First-principles data

At the DFT-PBEsol level, BaSrAg (space group I4mm, no. 107) shows an elastic stiffness constant C33 of 30.29 GPa, an elastic stiffness constant C44 of 10.55 GPa, a direction-averaged Drude plasma frequency of 3.448 eV, an intraband plasma energy for polarisation parallel to the basal plane of 3.456 eV, a c-axis unscreened plasma energy of 3.431 eV and an orientationally averaged ρλ figure of merit of 17.33 10⁻¹⁶ Ω m².
At the DFT-PBEsol level, YSc₄InN₆ (space group P3̄m1, no. 164) shows an elastic stiffness constant C33 of 392.4 GPa, an elastic stiffness constant C44 of 120.6 GPa, a ν_VRH of 0.225, a longitudinal sound speed in the polycrystalline material of 8.330 km/s, a transverse elastic wave velocity in the polycrystal of 4.963 km/s and a Debye temperature from elastic wave velocities of 715.8 K.
At the rVV10 level, MoReS₃Te (space group P3m1, no. 156) shows an elastic stiffness constant C33 of 57.67 GPa, an elastic stiffness constant C44 of 11.81 GPa and a ν_VRH of 0.262.
At the DFT (LDA) level, Zn₂SnTe₄ (space group I4̄, no. 82) shows an elastic stiffness constant C33 of 55.54 GPa, an elastic stiffness constant C44 of 27.87 GPa, a ν_VRH of 0.259, a longitudinal sound speed in the polycrystalline material of 3.327 km/s, a transverse elastic wave velocity in the polycrystal of 1.896 km/s and a Debye temperature from elastic wave velocities of 201.5 K.
At the DFT-PBEsol level, Y₂CoPtB (space group P4/mmm, no. 123) shows an elastic stiffness constant C33 of 309.7 GPa, an elastic stiffness constant C44 of 18.82 GPa, a ν_VRH of 0.340, a longitudinal sound speed in the polycrystalline material of 4.542 km/s, a transverse elastic wave velocity in the polycrystal of 2.238 km/s and a Debye temperature from elastic wave velocities of 285.9 K.
At the DFT-PBEsol level, CsSnSbBr₆ (space group P312, no. 149) shows an elastic stiffness constant C33 of 8.89 GPa, an elastic stiffness constant C44 of 4.57 GPa, a ν_VRH of 0.391, a longitudinal sound speed in the polycrystalline material of 1.885 km/s, a transverse elastic wave velocity in the polycrystal of 0.799 km/s and a Debye temperature from elastic wave velocities of 77.26 K.
At the DFT-PBEsol level, W₄Cu₃ (space group P6/mmm, no. 191) shows an elastic stiffness constant C33 of 500.3 GPa, an elastic stiffness constant C44 of 58.58 GPa, a ν_VRH of 0.387, a longitudinal sound speed in the polycrystalline material of 4.724 km/s, a transverse elastic wave velocity in the polycrystal of 2.026 km/s and a Debye temperature from elastic wave velocities of 284.9 K.
According to DFT-PBEsol, CaAg₃Zn₂ (space group P6/mmm, no. 191) has an elastic stiffness constant C33 of 133.6 GPa, an elastic stiffness constant C44 of 37.08 GPa, a direction-averaged Drude plasma frequency of 6.617 eV, an intraband plasma energy for polarisation parallel to the basal plane of 5.667 eV, a c-axis unscreened plasma energy of 8.194 eV and an orientationally averaged ρλ figure of merit of 11.49 10⁻¹⁶ Ω m².
According to DFT-PBEsol, Mg3ZrIr4 (space group P4/mmm) has an elastic stiffness constant C33 of 242.3 GPa, an elastic stiffness constant C44 of 103.9 GPa, a ν_VRH of 0.292, a longitudinal sound speed in the polycrystalline material of 4.744 km/s, a transverse elastic wave velocity in the polycrystal of 2.573 km/s and a Debye temperature from elastic wave velocities of 344.4 K.
At the HSE12 level, Sc₃As₂S (space group P3̄m1, no. 164) shows an elastic stiffness constant C33 of 167.4 GPa, an elastic stiffness constant C44 of 78.79 GPa, a ν_VRH of 0.218, a longitudinal sound speed in the polycrystalline material of 6.419 km/s, a transverse elastic wave velocity in the polycrystal of 3.855 km/s and a Debye temperature from elastic wave velocities of 472.3 K.
At the DFT-PBEsol level, Tl₂AlH₅ (space group P4/mmm, no. 123) shows an elastic stiffness constant C33 of 68.46 GPa, an elastic stiffness constant C44 of 13.34 GPa, a ν_VRH of 0.292, a longitudinal sound speed in the polycrystalline material of 2.684 km/s, a transverse elastic wave velocity in the polycrystal of 1.456 km/s and a Debye temperature from elastic wave velocities of 196.9 K.
At the DFT-PBEsol level, BaAl₂H₂ (space group P3̄m1, no. 164) shows an elastic stiffness constant C33 of 46.68 GPa, an elastic stiffness constant C44 of 45.07 GPa, a ν_VRH of 0.155, a longitudinal sound speed in the polycrystalline material of 5.086 km/s, a transverse elastic wave velocity in the polycrystal of 3.251 km/s and a Debye temperature from elastic wave velocities of 408.8 K.
At the DFT-PBEsol level, YScSb2O8 (space group I-4m2) shows an elastic stiffness constant C33 of 291.4 GPa, an elastic stiffness constant C44 of 55.74 GPa, a highest zone-center phonon frequency of the computed cell of 819.9 cm-1, a ν_VRH of 0.349, a longitudinal sound speed in the polycrystalline material of 6.235 km/s and a transverse elastic wave velocity in the polycrystal of 2.999 km/s.
At the DFT-HSE06 level, VW₂Mo₅ (space group I4/mmm, no. 139) shows an elastic stiffness constant C33 of 523.7 GPa, an elastic stiffness constant C44 of 106.2 GPa, a ν_VRH of 0.303, a longitudinal sound speed in the polycrystalline material of 6.142 km/s, a transverse elastic wave velocity in the polycrystal of 3.265 km/s and a Debye temperature from elastic wave velocities of 438.4 K.
According to DFT-PBEsol, Sc₂LuAlO₆ (space group R3̄, no. 148) has an elastic stiffness constant C33 of 234.1 GPa, an elastic stiffness constant C44 of 64.43 GPa, a ν_VRH of 0.267, a longitudinal sound speed in the polycrystalline material of 7.009 km/s, a transverse elastic wave velocity in the polycrystal of 3.951 km/s and a Debye temperature from elastic wave velocities of 581.3 K.
At the DFT-PBEsol level, CaCoAlSi₂ (space group I4̄m2, no. 119) shows an elastic stiffness constant C33 of 218.0 GPa, an elastic stiffness constant C44 of 74.40 GPa, a ν_VRH of 0.250, a longitudinal sound speed in the polycrystalline material of 7.106 km/s, a transverse elastic wave velocity in the polycrystal of 4.105 km/s and a Debye temperature from elastic wave velocities of 539.9 K.